W<sub>3</sub>NbSe<sub>8</sub> [P-6m2, #187] | rev-vdW-DF2 (remark: doubtful: it includes the strain energy of another functional's geometry) | formation energy: -0.6 eV per atom
ordered Ge<sub>0.75</sub>Si<sub>0.25</sub> [P-4m2, #115] | DFT (r2SCAN) | formation energy: 0.0 eV per atom
GaCuSTe [Amm2, #38] | PET-MAD-S 1.6 (machine-learned potential) | formation energy: -0.4 eV per atom
InGaTe2 [P-6m2] | rSCAN (remark: doubtful: it includes the strain energy of another functional's geometry) | formation energy: -0.4 eV per atom
HfWNbC3 [P3m1] | PET-OMat-S (machine-learned potential) | formation energy: -0.5 eV per atom
Be<sub>2</sub>Li<sub>2</sub>CSe [P4mm, #99] | PET-OMAD-S (machine-learned potential) (remark: doubtful: it includes the strain energy of another functional's geometry) | formation energy: -0.3 eV per atom
TiC [P6<sub>3</sub>/mmc, #194] | MACE-MPA-0 (machine-learned potential) | formation energy: -0.6 eV per atom; vs expt.: TiC (NaCl type, Fm-3m): formation enthalpy = -184.6 kJ/mol (293 K)
Mn2Pt2SnSb [R3m] | PET-OMat-S (machine-learned potential) | formation energy: -0.4 eV per atom
Hg3SeTe2 [C222] | DFT (r2SCAN) | formation energy: -0.2 eV per atom
CoIrRu [P3m1, #156] | PET-OMat-S (machine-learned potential) | formation energy: 0.1 eV per atom
KRbGeF<sub>6</sub> [P3m1, #156] | WC (remark: doubtful: it includes the strain energy of another functional's geometry) | formation energy: -2.8 eV per atom
InGaN2 [P3m1] | DFT (PBEsol) | formation energy: -0.3 eV per atom